Formula	System	Method	Remark	Result
amorphous Ga-Zn-O with Ga:Zn = 5:1	Ga atom (bonded to 4 O; 3.02 Å from the defect) at interstitial H (charge +1; as a hydroxyl; nearest metals Ga at 2.3 Å, Zn at 2.4 Å, Zn at 2.8 Å, Ga at 3.0 Å and Ga at 3.3 Å)	r2SCAN	not checked against measurements; a learned potential made the glass; without the cell's charged background, about 0.2 eV higher per unit of positive charge; with the core hole its sign may differ	initial-state Ga 1s core-level binding energy shift relative to the Ga average in the defect-free film 0.59 eV; defect-induced initial-state shift in the Ga 1s binding energy of the same atom 0.19 eV
amorphous Ga2O3	Ga atom (bonded to 5 O; to 4 O without the defect; 3.87 Å from the defect) at an O vacancy holding one H (charge +1; as H on metal; the missing O was bonded to 3 Ga; nearest metals Ga at 1.6 Å, Ga at 2.8 Å, Ga at 3.0 Å, Ga at 3.1 Å and Ga at 3.3 Å)	r2SCAN	not checked against measurements; a learned potential made the glass; without the cell's charged background, about 0.2 eV higher per unit of positive charge; with the core hole its sign may differ	initial-state Ga 1s core-level binding energy shift relative to the Ga average in the defect-free film -0.24 eV; defect-induced initial-state shift in the Ga 1s binding energy of the same atom -0.19 eV
amorphous Ga-Zn-O with Ga:Zn = 1:1	Ga atom (bonded to 4 O; to 5 O without the defect; 1.91 Å from the defect) at an O vacancy (charge 0; the missing O was bonded to 1 Ga and 3 Zn; nearest metals Zn at 1.5 Å, Zn at 1.6 Å, Zn at 1.9 Å, Ga at 1.9 Å and Zn at 3.7 Å)	r2SCAN	not checked against measurements; a learned potential made the glass; with the core hole its sign may differ	initial-state Ga 1s core-level binding energy shift relative to the Ga average in the defect-free film 0.23 eV; defect-induced initial-state shift in the Ga 1s binding energy of the same atom 0.52 eV
non-crystalline In–Ga–Zn oxide with [In]:[Ga]:[Zn] = 1:4:1	Ga atom (bonded to 5 O; to 6 O without the defect; 2.48 Å from the defect) at an O vacancy (charge 0; the missing O was bonded to 3 Ga; nearest metals Ga at 1.5 Å, Ga at 1.7 Å, Ga at 2.5 Å, Ga at 3.3 Å and Ga at 3.5 Å)	r2SCAN	not checked against measurements; a learned potential made the glass; with the core hole its sign may differ	initial-state Ga 1s core-level binding energy shift relative to the Ga average in the defect-free film 0.05 eV; defect-induced initial-state shift in the Ga 1s binding energy of the same atom 0.06 eV
amorphous In-Ga oxide (In:Ga = 1:2)	Ga atom (bonded to 4 O; to 5 O without the defect; 2.26 Å from the defect) at an O vacancy (charge +2; the missing O was bonded to 3 In and 1 Ga; nearest metals Ga at 2.3 Å, In at 2.3 Å, In at 2.4 Å, In at 2.7 Å and Ga at 2.9 Å)	r2SCAN	not checked against measurements; a learned potential made the glass; without the cell's charged background, about 0.2 eV higher per unit of positive charge; with the core hole its sign may differ	initial-state Ga 1s core-level binding energy shift relative to the Ga average in the defect-free film 0.27 eV; defect-induced initial-state shift in the Ga 1s binding energy of the same atom -0.07 eV
amorphous InGaZnO₄ with a low mass density of 5.53 g cm⁻³	Ga atom (bonded to 4 O; 3.87 Å from the defect) at an O vacancy with one H 4.3 Å away (charge +1; as H on metal; the missing O was bonded to 3 Ga and 1 Zn; the metals nearest to the vacant site are Ga at 2.1 Å, Zn at 2.2 Å, Ga at 2.4 Å, Ga at 2.5 Å and Ga at 3.1 Å)	r2SCAN	not checked against measurements; a learned potential made the glass; the structure isn't a minimum in HSE06; without the cell's charged background, about 0.2 eV higher per unit of positive charge; with the core hole its sign may differ	initial-state Ga 1s core-level binding energy shift relative to the Ga average in the defect-free film 0.31 eV; defect-induced initial-state shift in the Ga 1s binding energy of the same atom 0.13 eV
amorphous Ga-Zn-O with Ga:Zn = 2:1	Ga atom (bonded to 5 O; 3.66 Å from the defect) at interstitial H (charge -1; as H on metal; nearest metals Ga at 1.6 Å, Ga at 2.0 Å, Ga at 2.5 Å, Ga at 3.1 Å and Zn at 3.4 Å)	r2SCAN	not checked against measurements; a learned potential made the glass; usually not the lowest form at this charge; without the cell's charged background, about 0.2 eV higher per unit of positive charge; with the core hole its sign may differ	initial-state Ga 1s core-level binding energy shift relative to the Ga average in the defect-free film 0.01 eV; defect-induced initial-state shift in the Ga 1s binding energy of the same atom -0.06 eV
amorphous In-Ga oxide (In:Ga = 1:5)	Ga atom (bonded to 4 O; 3.61 Å from the defect) at an O vacancy holding one H (charge +1; as H on metal; the missing O was bonded to 1 In and 2 Ga; nearest metals Ga at 2.0 Å, In at 2.1 Å, Ga at 3.0 Å, Ga at 3.1 Å and Ga at 3.6 Å)	r2SCAN	not checked against measurements; a learned potential made the glass; without the cell's charged background, about 0.2 eV higher per unit of positive charge; with the core hole its sign may differ	initial-state Ga 1s core-level binding energy shift relative to the Ga average in the defect-free film 0.12 eV; defect-induced initial-state shift in the Ga 1s binding energy of the same atom -0.24 eV
amorphous In-Ga-Zn oxide (In:Ga:Zn = 3:2:1)	Ga atom (neighbours O at 1.82, 1.82, 1.85 and 1.87 Å; nearest metal Ga at 3.15 Å), defect-free, quenched sample 6	r2SCAN	not checked against measurements; a learned potential made the glass	initial-state Ga 1s core-level binding energy shift relative to the Ga average in the defect-free film -0.24 eV
non-crystalline In–Ga–Zn oxide with [In]:[Ga]:[Zn] = 3:1:1	Ga atom (bonded to 4 O; 3.88 Å from the defect) at interstitial H (charge -1; as a hydroxyl; nearest metals Zn at 2.5 Å, Ga at 2.7 Å, In at 2.7 Å, Zn at 2.7 Å and In at 2.9 Å)	r2SCAN	not checked against measurements; a learned potential made the glass; it may ionize in a larger cell; metals trap two of the electrons, and in HSE06 such forms are almost never as stable as charge +1; without the cell's charged background, about 0.2 eV higher per unit of positive charge; with the core hole its sign may differ	initial-state Ga 1s core-level binding energy shift relative to the Ga average in the defect-free film 0.05 eV; defect-induced initial-state shift in the Ga 1s binding energy of the same atom -0.13 eV
amorphous Ga-Zn oxide (Ga:Zn = 1:2)	Ga atom (bonded to 4 O; 2.37 Å from the defect) at an O vacancy (charge 0; the missing O was bonded to 2 Ga and 1 Zn; nearest metals Zn at 1.5 Å, Ga at 1.9 Å, Ga at 2.4 Å, Zn at 3.2 Å and Zn at 3.4 Å)	r2SCAN	not checked against measurements; a learned potential made the glass; with the core hole its sign may differ	initial-state Ga 1s core-level binding energy shift relative to the Ga average in the defect-free film 0.57 eV; defect-induced initial-state shift in the Ga 1s binding energy of the same atom 0.09 eV
non-crystalline In–Ga–Zn oxide with [In]:[Ga]:[Zn] = 2:1:3	Ga atom (bonded to 4 O; 3.14 Å from the defect) at an O vacancy holding one H (charge -1; as H on metal; the missing O was bonded to 2 In and 1 Ga; nearest metals Ga at 2.0 Å, In at 2.4 Å, In at 2.4 Å, Zn at 3.1 Å and Ga at 3.1 Å)	r2SCAN	not checked against measurements; a learned potential made the glass; it may ionize in a larger cell; metals trap two of the electrons, and in HSE06 such forms are almost never as stable as charge +1; includes a lasting rearrangement of the glass; without the cell's charged background, about 0.2 eV higher per unit of positive charge; with the core hole its sign may differ	initial-state Ga 1s core-level binding energy shift relative to the Ga average in the defect-free film 0.11 eV; defect-induced initial-state shift in the Ga 1s binding energy of the same atom -0.01 eV